Simulation summary

Ca₃W₂N₆ in I4/mmm
functional: PBEsol
density of states within about 0.4 eV of the Fermi level: 0.094 states/eV per atom

Hf₂W₃Pt in R3̄m
functional: HSE06
remark: without LO-TO splitting
top optical phonon: 253 cm⁻¹

Pt₃TeS₂Se₃ in Cm
functional: vdW-DF-cx
remark: doubtful: it includes the strain energy of another functional's geometry
energy of formation: -0.4 eV per atom

Sr₂PtCu in R3m, on the lattice of Sr2NiCu
functional: PBEsol+SOC
calculated band gap: 0.0 eV

W₃HfSe₄Te₄ in Pmm2
functional: r²SCAN+rVV10
lowest optical phonon at the zone centre (negative if imaginary): 19.71 cm⁻¹

AlNiCu₂ in Pmm2, on the lattice of IrNiCu2
functional: LDA
density of states within about 0.2 eV of the Fermi level: 0.415 states/eV per atom
mean Fermi velocity: 5.788 10⁵ m/s

MoFe2ScN in P4/mmm
functional: HSE06
remark: not the ground state
largest spin moment on one atom: 2.618 μB

Ge₃Si in R3m, +1% biaxial strain in the (0001) plane
functional: r²SCAN
strain normal to the (0001) plane: -0.321 %